First-principles data

Formula, Space group, Functional, Cell volume per atom [A^3/atom]
BaYb2Mo4O16, C2/c, DFT (r2SCAN), 13.6
RbVOCl4, C2, r²SCAN+rVV10, 24.0
Sr2Sb2Se5, Ima2, r²SCAN+rVV10, 31.1
KRu(SO4)2, C2/m, DFT (r2SCAN), 13.7
RbC2AsO6, C2/c, DFT (r2SCAN), 16.0
Ca2Ni4RhGe3, P-4m2, DFT (r2SCAN), 15.9
La8Sb5As, I-4, r²SCAN+rVV10, 31.6
NbNi4Au, F-43m, DFT (r2SCAN), 12.4